DFT results

Ni9Zr2La (R-3m) by r2SCAN meta-GGA => magnetic moment 0.00 μ_B/atom
CrCaNaCl6 (P-31c) by r2SCAN+U+rVV10 => magnetic moment 0.33 μ_B/atom
MnAgSe2 (Pm) by r2SCAN meta-GGA => magnetic moment 0.00 μ_B/atom
GaRh6Fe (C2/m) by r2SCAN meta-GGA => magnetic moment 0.00 μ_B/atom
ZrMg4Sc (Pmmm) by r2SCAN meta-GGA => magnetic moment 0.17 μ_B/atom
IrLiNaF6 (P-31c) by r2SCAN meta-GGA => magnetic moment 0.11 μ_B/atom
Fe3Zr5 (P4/mmm) by r2SCAN meta-GGA => magnetic moment 0.50 μ_B/atom
RuMn3Y2Si4 (P-4m2) by r2SCAN meta-GGA => magnetic moment 0.31 μ_B/atom
LuCo3B2 (P6/mmm) by r2SCAN meta-GGA => magnetic moment 0.05 μ_B/atom
V4RuS8 (P63/mmc) by r2SCAN meta-GGA => magnetic moment 0.00 μ_B/atom
PaCdBr6 (C2/m) by r2SCAN+rVV10 => magnetic moment 0.12 μ_B/atom
NbZnF6 (P-1) by r2SCAN meta-GGA => magnetic moment 0.12 μ_B/atom
La2Ni8Sb (Amm2) by r2SCAN meta-GGA => magnetic moment 0.00 μ_B/atom
CoSc2P (Amm2) by r2SCAN meta-GGA => magnetic moment 0.00 μ_B/atom
Mg5La4 (I4/mmm) by r2SCAN meta-GGA => magnetic moment 0.00 μ_B/atom
stannite SnCoCu2S4 by r2SCAN meta-GGA => magnetic moment 0.00 μ_B/atom